r²SCAN predicts that monoclinic Sr$_2$ScSbO$_6$ has an ε$_{inf}$ of 3.90, a frequency of the lowest Γ-point optical mode of 75 cm⁻¹, a highest Γ-point phonon frequency including LO–TO splitting of 778 cm⁻¹ and a mean infrared-active phonon frequency of 179 cm⁻¹.
r²SCAN predicts that Ba$_2$B$_6$O$_9$(OH)$_4$ in P2$_1$ has an ε$_{inf}$ of 2.74, a frequency of the lowest Γ-point optical mode of 54 cm⁻¹ and a highest Γ-point phonon frequency including LO–TO splitting of 3699 cm⁻¹.
r²SCAN predicts that ZnAs$_2$O$_3$Cl$_2$ in Pnma has an ε$_{inf}$ of 3.74.
PBEsol predicts that RbTi$_2$N$_3$ in P$\bar{3}$m1 has an ε$_{inf}$ of 11.14, a frequency of the lowest Γ-point optical mode of 84 cm⁻¹, a highest Γ-point phonon frequency including LO–TO splitting of 659 cm⁻¹ and a mean infrared-active phonon frequency of 183 cm⁻¹.